DFT results

HSE06 on r2SCAN geometries gives an O atom (bonded to 1 Ga and 2 Zn; 3.18 Å from the defect) at an O vacancy holding one H (charge +1; as H on metal; the missing O was bonded to 2 Ga and 1 Zn; nearest metals Ga at 1.6 Å, Zn at 1.9 Å, Ga at 2.1 Å, Zn at 3.4 Å and Zn at 3.7 Å) in a-GaZnO (Ga:Zn = 2:1) (remark: such values missed their lab check; a learned potential made the glass) a quadrupole coupling C_Q of ¹⁷O of 3.50 MHz. HSE06 on r2SCAN geometries predicts that an O atom (bonded to 1 Ga and 2 Zn; 3.01 Å from the defect) at an O vacancy (charge +2; the missing O was bonded to 2 Ga and 1 Zn; nearest metals Zn at 2.5 Å, Ga at 2.9 Å, Ga at 2.9 Å, Zn at 2.9 Å and Ga at 3.1 Å) in a-GaZnO (Ga:Zn = 1:1) (remark: such values missed their lab check; a learned potential made the glass; includes a lasting rearrangement of the glass) has a quadrupole coupling C_Q of ¹⁷O of 4.73 MHz. r2SCAN with semicore states gives an O atom (bonded to 3 Ga at 1.88 to 1.95 Å) in a-GaZnO (Ga:Zn = 5:1) (no defects, quench #4) (remark: such values missed their lab check; a learned potential made the glass) a quadrupole coupling C_Q of ¹⁷O of 6.23 MHz. r2SCAN with semicore states gives an O atom (bonded to 1 In and 2 Ga at 1.83 to 2.18 Å) (the higher in coupling of 2 such) in a-InGaO (In:Ga = 1:5) (no defects, quench #6) (remark: such values missed their lab check; a learned potential made the glass) a quadrupole coupling C_Q of ¹⁷O of 5.48 MHz.